Computed values

Task: estimate the PET-MAD (a learned potential) result for O hopping along Si⁰-Si³⁺-SiH2(for O) at a thick Si(001)/SiO2 interface, model F (entry 7: Si-Si 2.35 Å, Si-O-Si 131°).
Answer: energy change in the hop 0.582 eV and migration barrier 1.64 eV

Task: estimate the r2SCAN (our DFT code) result for oxygen adsorbed on Hf(0001).
Answer: O adsorption energy at 1/4 ML -6.39 eV, O adsorption energy from 1/4 to 1/2 ML -6.25 eV, O adsorption energy from 1/2 to 1 ML -5.64 eV and upright O vibration at 1/4 ML 446 cm⁻¹

Q: What does r2SCAN (VASP, relaxed, force limit: 0.01) give for sample 1 of the contact of amorphous Zr0.50Si0.50 on silicon with Si replaced by B at plane 3, site 3 (4 Si neighbours)?
A: The segregation energy from the bulk is -0.174 eV, the shift of the electron barrier is 0.490 eV and the volume added by the dopant is -12.3 Å³.

Q: What does r2SCAN (VASP, relaxed) give for S diffusion via Ge (replacing Si¹⁺) → Po (replacing O) → Ge (replacing Si⁴⁺) in Si(111)/SiO2 interface model C (across 30, ∠Si–O–Si = 144°)?
A: The energy change in the hop is 0.398 eV and the migration barrier is 1.12 eV.

Q: What does kinetic Monte Carlo on BEEF-vdW (Quantum ESPRESSO) give for O/Ru(0001) after exposure to 30 L of O2 at 400 K?
A: The oxygen coverage is 0.73 ML.

Q: What does PET-MAD (a learned potential, unrelaxed) give for an amorphous Ti0.50Si0.50 contact on Si (sample 17) with B at void site 3 of the film, next to 3 Ti and 3 Si atoms?
A: The segregation energy from the bulk is -0.842 eV.

Q: What does PET-MAD (a learned potential, unrelaxed) give for substitutional As at the Ge site with 1 Ti and 3 Si neighbours (site 3) in the amorphous layer of the a-Ti0.50(Si,Ge)0.50/Si0.5Ge0.5 contact (sample 7)?
A: The segregation energy from the bulk is -0.487 eV.

Q: What does r2SCAN give for a (10-12) grain boundary in Ru with O in hole 1 and O for its roomy atom?
A: The segregation energy per defect is -1.51 eV, the boundary energy is -1.82 J/m², the excess volume is 1.19 Å and the specific resistance is 0.8853 fΩ m².